Simulation summary

[r²SCAN] Sc2HfN3 (P-3m1): calculated band-gap energy = 0.00 eV
[HSE06 + SOC] In0.875Al0.125As0.5P0.5/In0.875Al0.125P on InP(110): conduction band offset of In0.875Al0.125P with respect to In0.875Al0.125As0.5P0.5 = 0.155 eV, valence band offset of In0.875Al0.125As0.5P0.5 with respect to In0.875Al0.125P = 0.265 eV, calculated band gap of In0.875Al0.125As0.5P0.5 = 1.12 eV, calculated band gap of In0.875Al0.125P = 1.54 eV
[r2SCAN+rVV10 with HSE06 band edges] ZnIn2Se4(100) on MgO(100): valence band offset of ZnIn2Se4 with respect to MgO = -0.519 eV, conduction band offset of ZnIn2Se4 with respect to MgO = -5.40 eV
[r²SCAN] MoPt in contact with a-SiO2 (remark: a learned potential made the glass): EWF = 4.58 eV, work function of the separated electrode = 4.59 eV, unrelaxed W_sep = 0.990 J/m^2
[r2SCAN+rVV10] Sb2Se3(100) on Gd3BiO3(100): interfacial work of separation = 0.773 J/m^2, d_min (film–substrate) = 2.91 Å, interface dipole (ID) = 0.950 eV
[r²SCAN] L10 GaTi: average volume per atom = 15.4 Å³ per atom
[r2SCAN with hybrid band edges] 4H-SiC covered by a-Si0.9Zr0.1O2 (remark: a learned potential made the glass): hole injection barrier = 3.56 eV
[a dielectric-dependent hybrid + SOC] β-AlGaO3/β-Ga0.75Al1.25O3 heterojunction (substrate: β-Ga0.75Al1.25O3(010)) (remark: this method failed a lab check: barrier for holes): valence band offset of β-AlGaO3 with respect to β-Ga0.75Al1.25O3 = 0.0711 eV
[r2SCAN+rVV10] Si(100) on YScO3(001), fit 2: interfacial work of separation = 1.58 J/m^2, d_min (film–substrate) = 1.72 Å, interface dipole (ID) = 2.29 eV
[r2SCAN+rVV10] CaHBr(001) on ZnSe(110): interfacial work of separation = 0.229 J/m^2, d_min (film–substrate) = 3.39 Å, interface dipole (ID) = -0.188 eV
[r2SCAN+rVV10] LaOF(001) on GaSb(100): interfacial work of separation = 0.675 J/m^2, d_min (film–substrate) = 2.07 Å, interface dipole (ID) = -1.56 eV
[r2SCAN+rVV10 with HSE06 band edges] K3OI(100) on rhombohedral Al2O3(11-23): valence band offset of K3OI with respect to Al2O3 = 1.85 eV, conduction band offset of K3OI with respect to Al2O3 = -3.99 eV